methylated amorphous SiO2 (a model of SiOCH), with 2.8 Si-CH3 and 1.4 OH per nm², reaction Ru(tmm)(CO)3 → Ru(tmm)(CO)2* + CO (Ru(tmm)(CO)3 = tricarbonyl(trimethylenemethane)ruthenium) at a full inhibitor layer of butyl(dimethylamino)dimethylsilane (bound by SiMe2(nBu)(NMe2) + H* → SiC6H15* + C2H7N; 0.7 per nm²), 1.45 nm² cell, gas at 10 Pa by transition-state theory on ωB97M-V//r2SCAN+rVV10 (remark: not checked against measurements; one patch of a glass that a learned potential made; the slab may have a lower form; with estimated vibrations) -> Arrhenius activation energy of desorption of the gaseous product (250 °C) 0.21 eV, log10 of the rate constant of desorption of the gaseous product in s⁻¹ (250 °C) 12.0